DFT (r2SCAN) run on (001) chromium disilicide surface (space group I4/mmm, #139), ISPIN = 1 finished: E_vac − EF = 4.5 eV [measured: CrSi2 (P6222): work function = 3.9 eV (approximate mid-value of reported values)]
DFT (r2SCAN) run on Co8Cu9Se16 (space group I-42m, #121) (remark: the magnetic order is undecided) finished: net magnetic moment μ = 0.2 μB per atom
r2SCAN+rVV10 run on TiCuSbS4 (space group Pnma, #62) finished: E_form = -0.8 eV per atom
DFT (r2SCAN) run on CoMnScSi2 (space group P4/nmm, #129) finished: theoretical density = 5.09 g/cc, energy relative to the most stable decomposition products = 1 meV atom⁻¹, atomization energy per atom = 4.91 eV per atom, DOS at EF = 0.41 per eV per atom